Within r2SCAN on HSE06 geometries, Sc on Hf's site next to interstitial H in HfO2 [Pca21] (charge -1, spin 1/2, about C1 symmetry, nucleus: Hf with 7 O at 2.04 to 2.26 Å, 2.6 Å from the atom with the most spin) (remark: this charge is never the stable one; the electron may be partly the host's own) is found to have a site spin magnetisation (Voronoi-cell integration) of 0.185 electrons.